Calculated properties

We ran r2SCAN+rVV10 on AuNaTe2 (Cmcm) and found that its total magnetic moment per atom is 0.00 μ_B/atom.
We ran r²SCAN on Li2Tm2Zn15 (R-3m) (remark: 4f moments left out) and found that its total magnetic moment per atom is 0.00 μ_B/atom.
We ran r²SCAN on Ir2LiSn (Fm-3m) and found that its total magnetic moment per atom is 0.00 μ_B/atom.
When cristobalite-type AsBO4 is calculated with r2SCAN+rVV10, the total magnetic moment per atom is 0.00 μ_B/atom.
We ran r²SCAN on K2Ba2Pt (P-3m1) and found that its total magnetic moment per atom is 0.00 μ_B/atom.
We ran r²SCAN on F6Mg2NaRb (I4mm) and found that its total magnetic moment per atom is 0.00 μ_B/atom.
We ran r²SCAN on GeO4PbZn (Cc) and found that its total magnetic moment per atom is 0.00 μ_B/atom.
When AgAu2Y2 (I4/mmm) is calculated with r²SCAN, the total magnetic moment per atom is 0.00 μ_B/atom.
We ran r²SCAN on H6MgRhSr (F-43m) and found that its total magnetic moment per atom is 0.00 μ_B/atom.
We ran optB86b-vdW on InTeI (P21/c) and found that its total magnetic moment per atom is 0.00 μ_B/atom.
When ClNbO2 (P2_1/m) is calculated with r2SCAN+rVV10, the total magnetic moment per atom is 0.00 μ_B/atom.
We ran r2SCAN+rVV10 on BeCuF4 (P2_1/c) (remark: the magnetic order is undecided) and found that its total magnetic moment per atom is 0.00 μ_B/atom.
We ran r²SCAN on B33 HfPt (Cmcm) and found that its total magnetic moment per atom is 0.00 μ_B/atom.
We ran r2SCANh on KSeO2F (Pc) and found that its total magnetic moment per atom is 0.00 μ_B/atom.
We ran r2SCAN+rVV10 on FTl (Pmmn) and found that its total magnetic moment per atom is 0.00 μ_B/atom.
We ran r²SCAN on C2ReTi (P6_3/mmc) and found that its total magnetic moment per atom is 0.00 μ_B/atom.
When GeLiZn (P-6m2) is calculated with r²SCAN, the total magnetic moment per atom is 0.00 μ_B/atom.
When B2C4Ca (Amm2) is calculated with r2SCAN+rVV10, the total magnetic moment per atom is 0.00 μ_B/atom.
When Ca2PdH6 (Fm-3m) is calculated with r²SCAN, the total magnetic moment per atom is 0.00 μ_B/atom.
We ran r2SCAN+rVV10 on GeHfSeTe2 (P2_1/m) and found that its total magnetic moment per atom is 0.00 μ_B/atom.
We ran PBEsol on F9Pb3Rb2Tl (P31m) and found that its total magnetic moment per atom is 0.00 μ_B/atom.
When C3Li4N4Zn2 (I-4m2) is calculated with r²SCAN, the total magnetic moment per atom is 0.00 μ_B/atom.
We ran r²SCAN on BIn2Pd6 (Fm-3m) and found that its total magnetic moment per atom is 0.00 μ_B/atom.
When BeCO3·H2O (P1) is calculated with r2SCAN+rVV10, the total magnetic moment per atom is 0.00 μ_B/atom.